Computed values

crystal & symmetry & system & functional & remark & mean electron effective mass [m_e] \\
\hline
orthorhombic HgZn2Te3 & Imm2 & - & r²SCAN & - & 0.07 \\
monoclinic zinc tungstate & P2/c & -1% equibiaxial strain in (010) & GGA-PBEsol & - & 1.26 \\
InGaB2As4 & Cm & - & r²SCAN & - & 0.20 \\
CdI2-type silicon disulfide & P-3m1 & external pressure of 2 GPa & HSE06+D3 & - & 0.36 \\
orthorhombic ordered Ba0.25Sr0.5Ca0.25S & Cmmm & -3% equibiaxial strain in (001) & TPSS & - & 0.41 \\
rhombohedral Be4Hg3S6Se & R3m & - & GGA-PBEsol & - & 0.15 \\
trigonal In2AlPAs2 & P3m1 & external pressure of 3 GPa & MS1 & - & 0.08 \\
rhombohedral LiMgSeH & R-3m & - & HSE & - & 0.58 \\
Cd4Te3Se & P-43m & - & r²SCAN & - & 0.09 \\
trigonal Mg6SeS2Te3 & P31m & +1% equibiaxial strain in (0001) & GGA-PBEsol & - & 0.22 \\
orthorhombic ordered Ge0.2Si0.8 & Imm2 & - & GGA-PBEsol & - & 0.27 \\
rhombohedral OsTlBr6 & R-3m & uniaxially strained by -1.5% along [11-20] & GGA-PBEsol & doubtful: the result may have an error that comes from the set-up or the analysis & 0.98 \\